At the r2SCAN+rVV10 level, one Ne atom in a-Si:H with 10 at.% H (H12Si108 model) (at one cell's bottleneck, in a ring of 9 Si atoms, centred 2.25 Å from the nearest atom of the undisturbed glass, closest contact Ne to Si 2.47 Å) (remark: not checked against measurements; a learned potential made the glass) shows an energy barrier for permeation from the gas phase to the highest saddle point on the most favourable path through the glass of 2.63 eV, a diffusion barrier (highest point on the lowest-barrier path through the glass, relative to the lowest-energy site) of 2.69 eV and a change in the permeation barrier due to zero-point motion of 0.04 eV. According to rev-vdW-DF2, the band of the skeletal bend at C bonded to two C and N (mixed with the skeletal bend at CH bonded to two C; the 2nd highest in wavenumber of 4 such; one mode per cell) at the reacting site after the step OH* + aniline → NHPh* + H2O on hydroxylated m-HfO2(-111) surface (OH coverage: 2.3 nm⁻² terminal, 2.3 nm⁻² bridging) (1.3 nm² cell) (remark: such values missed their lab check in r2SCAN+rVV10; the product may have lower forms) has a harm. freq. of 540 cm^-1. According to HSE06 (partly with r2SCAN force constants) + T-matrix and Boltzmann transport, a vacant Si lattice site in 3C-silicon carbide (charge +2, no free-carrier scattering, 1e20 defects/cm³) (remark: the same calculation in r2SCAN missed its lab check on dopants that give free carriers; the defect's scattering is probably a little low; may not be converged in the phonon mesh; the change in the bonds probably reaches beyond the atoms calculated; rough, as its electronic state depends on the k-points; a lower structure may have been missed; this charge state may not be the stable one) has a κph at T = 200 K of 239 W m⁻¹ K⁻¹, a κph at T = 400 K of 149 W m⁻¹ K⁻¹ and a κph at T = 600 K of 112 W m⁻¹ K⁻¹. According to hybrid DFT (HSE06), a substitutional Cu impurity at the Ga site in wurtzite gallium nitride has a shortest Cu–N separation, defect charge +1 of 1.96 Å, an off-centre displacement of the Cu atom at charge +1 of 0.01 Å, a shortest Cu–N separation, defect charge 0 of 1.96 Å, an off-centre displacement of the Cu atom at charge 0 of 0.06 Å, a shortest Cu–N separation, defect charge -1 of 1.96 Å and an off-centre displacement of the Cu atom at charge -1 of 0.02 Å.